Calculated properties

At the r²SCAN+rVV10 with HSE06 band edges level, the MgAl₂Se₄/HfSSe vdW heterojunction (remark: unreliable, as it has next to no gap; this method failed a lab check: barrier for holes) shows a hole barrier from the lower sheet into the upper of -0.822 eV.
According to r²SCAN+rVV10 with HSE06 band edges, WSi₂(110) on MgTiO₃(0001) (remark: this method failed a lab check: a barrier's change between two metals on one substrate) has an electron barrier of 1.64 eV and a hole barrier of 3.63 eV.